[r2SCAN+rVV10] lead copper fluoride PbCuF3 in P63: density = 7.51 g cm⁻³, signed distance to the hull of all other phases (positive above) = 163 meV atom⁻¹, E_coh = 3.93 eV per atom
[r²SCAN] sodium platinum boride NaPt3B in P6/mmm: density = 13.91 g cm⁻³, signed distance to the hull of all other phases (positive above) = -70 meV atom⁻¹, E_coh = 5.37 eV per atom, D(E_F) = 0.271 per eV per atom